Calculated properties

Crystal  Space group  System  Method  Substitution energy E_sub [eV]
Mg5Al3  #38  Pb_Al (site 2 of 3), on 1 of 24 sublattice sites  MACE-MPA-0 (machine-learned potential)  0.13